First-principles data

According to rev-vdW-DF2, WMoO$_{6}$ [P2$_{1}$/m] has a lattice constant a of 3.840 Å, a lattice constant b of 3.738 Å, a lattice constant c of 14.21 Å and a β of the conventional cell of 90.30 °.
According to GGA-PBEsol, a silver-on-manganese substitution (next to 4 Fe and 4 Mn) in Mn$_{3}$Fe$_{3}$Co$_{2}$ [P$\bar{4}$m2] (on 1 of 12 sublattice sites) (remark: doubtful) has a lattice constant a of 3.995 Å, a lattice constant c of 5.648 Å, a mean distance from the doped site to its 8 nearest neighbours of 2.530 Å and a change in volume per atom of 2.679 %.
According to GGA-PBE, Al$_{5}$PAs$_{3}$Sb [R3m] has a lattice constant a of 4.090 Å, a lattice constant c of 50.17 Å, a density of 3.512 g/cm³, a mean distance to the nearest neighbour of 2.473 Å and a shortest distance between two atoms of 2.389 Å.
According to GGA-PBE, P substituting for C (next to 1 Si and 3 Ti) in TiSiC2 [P63mc] (1 in 16) has a lattice constant a of 3.252 Å, a lattice constant c of 10.68 Å, a mean distance from the doped site to its 4 nearest neighbours of 2.273 Å and a change in volume per atom of 3.444 %.
At the GGA-PBEsol level, HfO$_{2}$ [P2$_{1}$2$_{1}$2] shows a lattice constant a of 5.118 Å, a lattice constant b of 5.142 Å, a lattice constant c of 4.895 Å, a density of 10.86 g/cm³, a mean distance to the nearest neighbour of 2.053 Å and a shortest distance between two atoms of 2.004 Å. When HfO2 (phase not stated) is measured, the density is 10.2 g/cm³.
At the GGA-PBEsol level, an antimony-on-zinc substitution in ZnCo$_{2}$S$_{4}$ [I4$_{1}$/amd] (on 1 of 4 sublattice sites) shows a lattice constant a of 6.803 Å, a lattice constant c of 9.586 Å, a mean distance from the doped site to its 4 nearest neighbours of 2.523 Å and a change in volume per atom of 3.920 %.
According to r²SCAN, Ge substituting for In in InAlO3 [R3m] (14.3% Ge) has a lattice constant a of 3.228 Å, a lattice constant c of 17.92 Å, a mean distance from the doped site to its 6 nearest neighbours of 1.978 Å and a change in volume per atom of -1.015 %.
According to GGA-PBEsol, AlGa$_{3}$P$_{4}$ [P$\bar{4}$3m] has a lattice constant a of 5.447 Å, a density of 3.700 g/cm³, a mean distance to the nearest neighbour of 2.358 Å and a mean distance from Ga to its 4 nearest neighbours of 2.358 Å.
At the GGA-PBE level, a nitrogen-on-oxygen substitution (site 3 of 3) in KLaTi$_{2}$O$_{6}$ [Amm2] (on 1 of 18 sublattice sites) shows a lattice constant a of 7.907 Å, a lattice constant b of 5.588 Å, a lattice constant c of 5.603 Å, a mean distance from the doped site to its 2 nearest neighbours of 1.960 Å and a change in volume per atom of 0.646 %.
According to GGA-PBEsol, an iodine-on-selenium substitution in ZrSiSe [P4/nmm] (on 1 of 8 sublattice sites) has a lattice constant a of 3.552 Å, a mean distance from the doped site to its 4 nearest neighbours of 2.934 Å and a change in volume per atom of 7.874 %.
At the GGA-PBEsol level, Ge substituting for Ga (next to 1 Ga, 1 S and 2 Te) in a sheet of Ga4Te2SeS (25% Ge) shows a lattice constant a of 3.842 Å, a lattice constant b of 6.838 Å, a height between the outermost atoms of 5.219 Å, a mean distance from the doped site to its 4 nearest neighbours of 2.601 Å and a change in area per atom of 1.932 %.
At the GGA-PBE level, Ga substituting for Ge in Ge [R-3m] (under +1.6% of biaxial strain in the (111) plane, 3.12% Ga) shows a lattice constant a of 4.141 Å, a lattice constant c of 9.941 Å, a mean distance from the doped site to its 4 nearest neighbours of 2.502 Å and a change in volume per atom of 0.134 %.
At the r²SCAN level, HfZrC$_{2}$ [P4/mmm] shows a lattice constant a of 3.304 Å and a lattice constant c of 4.673 Å.
According to GGA-PBE, a carbon-on-nitrogen substitution (next to 2 Al) in YScAl$_{4}$N$_{6}$ [Cm] (with 8.33% carbon) has a lattice constant a of 5.704 Å, a lattice constant b of 10.17 Å, a lattice constant c of 5.106 Å, a mean distance from the doped site to its 2 nearest neighbours of 1.983 Å and a change in volume per atom of 1.121 %.
At the r²SCAN level, Hf$_{3}$ZrC$_{2}$N$_{2}$ [I4/mmm] shows a lattice constant a of 4.593 Å and a lattice constant c of 9.177 Å.
At the r²SCAN level, a scandium-on-aluminum substitution in cubic AlN [F$\bar{4}$3m] (on 1 of 27 sublattice sites) shows a lattice constant a of 4.389 Å, a mean distance from the doped site to its 4 nearest neighbours of 2.036 Å and a change in volume per atom of 1.334 %.
At the GGA-PBEsol level, a gallium-on-zinc substitution (site 2 of 5) in MgZn$_{5}$O$_{6}$ [P3m1] (on 1 of 15 sublattice sites) shows a lattice constant a of 3.252 Å, a lattice constant c of 15.63 Å, a mean distance from the doped site to its 4 nearest neighbours of 1.891 Å and a change in volume per atom of 0.625 %.
According to GGA-PBE, a chlorine-on-oxygen substitution (next to 2 Ge and 1 Si) in GeSiO$_{4}$ [Cmmm] (on 1 of 16 sublattice sites) has a lattice constant a of 6.520 Å, a lattice constant b of 6.302 Å, a lattice constant c of 2.842 Å, a mean distance from the doped site to its 3 nearest neighbours of 2.222 Å and a change in volume per atom of 9.770 %.
At the GGA-PBEsol level, In$_{4}$PAs$_{3}$ [Amm2] shows a lattice constant a of 4.271 Å, a lattice constant b of 8.546 Å and a lattice constant c of 12.07 Å.
At the GGA-PBE level, germanium incorporated on the phosphorus sublattice (next to 1 Al, 2 Ga and 1 In) in monoclinic InGaAl₂P₄ [Pm] (with 25% germanium) shows a lattice constant a of 7.144 Å, a lattice constant b of 3.952 Å, a lattice constant c of 6.918 Å, a mean distance from the doped site to its 4 nearest neighbours of 2.519 Å and a change in volume per atom of 3.411 %.
According to PBE+D3(BJ), TiMoS$_{2}$Se$_{2}$ [P3m1] has a lattice constant a of 3.285 Å and a lattice constant c of 12.19 Å.
At the GGA-PBE level, cubic Co$_{3}$O$_{4}$ shows a lattice constant a of 8.094 Å. As measured, it has a = 8.063 Å (spinel, calcined catalyst powder, 36.8 nm crystallites, XRD).
At the GGA-PBEsol level, a bromine-on-sulfur substitution in K$_{2}$MnS$_{2}$ [Ibam] (with 12.5% bromine) shows a lattice constant a of 6.953 Å, a lattice constant b of 12.61 Å, a lattice constant c of 6.032 Å, a mean distance from the doped site to its 2 nearest neighbours of 2.715 Å and a change in volume per atom of 0.426 %.
According to PBE+D3(BJ), CdHgBr$_{4}$ [P$\bar{4}$m2] (ε$_{biaxial}$ = +2%, strain plane (001)) has a lattice constant a of 4.257 Å and a lattice constant c of 11.05 Å.
At the rev-vdW-DF2 level, Ga substituting for Cd (next to 6 Se) in Sn2Cd2SSe3 [Pm] (12.5% Ga) shows a lattice constant a of 4.108 Å, a lattice constant b of 4.117 Å, a lattice constant c of 11.59 Å, a mean distance from the doped site to its 6 nearest neighbours of 2.897 Å and a change in volume per atom of -0.409 %.
According to GGA-PBE, CdGa$_{4}$As$_{4}$Se [Cm] has a lattice constant a of 7.124 Å, a lattice constant b of 4.115 Å and a lattice constant c of 17.20 Å.
According to GGA-PBEsol, InAl$_{2}$Sb$_{2}$As [P3m1] has a lattice constant a of 4.346 Å and a lattice constant c of 10.60 Å.
According to PBE+D3(BJ), a tin-on-antimony substitution (3-fold site) in Sb$_{2}$S$_{3}$ [Pnma] (on 1 of 16 sublattice sites) has a lattice constant a of 11.14 Å, a lattice constant b of 3.844 Å, a lattice constant c of 10.85 Å, a mean distance from the doped site to its 3 nearest neighbours of 2.631 Å and a change in volume per atom of -0.564 %.
According to r²SCAN, an indium-on-silicon substitution in kalsilite (KAlSiO$_{4}$) [P6$_{3}$] (on 1 of 6 sublattice sites) has a lattice constant a of 5.237 Å, a lattice constant c of 8.904 Å, a mean distance from the doped site to its 4 nearest neighbours of 2.011 Å and a change in volume per atom of 4.801 %.
According to GGA-PBEsol, a potassium-on-rubidium substitution in RbAgF$_{3}$ [I4/mcm] (on 1 of 6 sublattice sites) has a lattice constant a of 6.150 Å, a lattice constant c of 8.639 Å, a mean distance from the doped site to its 12 nearest neighbours of 3.047 Å and a change in volume per atom of -0.398 %.
According to GGA-PBE, a gallium-on-silicon substitution (site 1 of 2) in HfZrSi$_{2}$O$_{8}$ [I$\bar{4}$m2] (on 1 of 6 sublattice sites) has a lattice constant a of 6.661 Å, a lattice constant c of 6.117 Å, a mean distance from the doped site to its 4 nearest neighbours of 1.813 Å and a change in volume per atom of 2.025 %.
At the GGA-PBE level, Zn substituting for Al in CoAl [P4/mmm] (under -2% of biaxial strain in the (001) plane, 1 in 16) shows a lattice constant a of 2.794 Å, a lattice constant c of 2.907 Å, a mean distance from the doped site to its 8 nearest neighbours of 2.470 Å and a change in volume per atom of -0.054 %.